DFT results

Ga2Mn2Si, slab model of the (0001) surface, around 10 Å in thickness, indices relative to the ordered structure's axes, outermost Ga exchanged for In | SOGGA | net magnetization: 0.81 μB per atom
Ni6Mn5Fe (space group C2/m) | HSE | net magnetization: 2.16 μB per atom
CrAlSe3 (space group Cmc21), sheet, 1 layer | MVS | net magnetization: 0.60 μB per atom
Pt2Rh, slab model of the (001) surface, ~12 Å thick, outermost Pt replaced by Ni | HSE | net magnetization: 0.92 μB per atom
Co5Pt4(110) slab (space group I4/mmm, tetragonal), 11.1 Å thick film | GGA-PBEsol | net magnetization: 1.19 μB per atom
Fe6PtPdNi2 (space group P4mm), (110) surface, 5.6 Å film | HSE | net magnetization: 2.15 μB per atom
BaFeIO6(11-20) slab (space group P312, trigonal), 7.9 Å thick film | GGA-PBEsol (remark: not the ground state; doubtful: the cells may be in different spin or electronic states, so their differences needn't come from the stated change) | net magnetization: 0.33 μB per atom
Mn2Si2Y(100) slab (space group I4/mmm, tetragonal), 7.7 Å thick film | GGA-PBEsol | net magnetization: 0.78 μB per atom